formula, space group, system, functional, result
CoPt3, Pm-3m, "Ti substituting for Co, 1 in 8", GGA-PBEsol, lattice parameter along the a axis 3.840 Å; average of the 12 shortest interatomic distances from the doping site 2.721 Å; relative change in mean atomic volume 0.759 %
Pb3SnS4, "P2_1/m, no. 11", -, HSE, lattice parameter along the a axis 7.420 Å; b 4.198 Å; c-axis lattice parameter 13.91 Å; theoretical density 6.741 g/cm3; mean nearest-neighbour (NN) spacing 2.742 Å; lattice parameter β (conventional cell) 99.20 °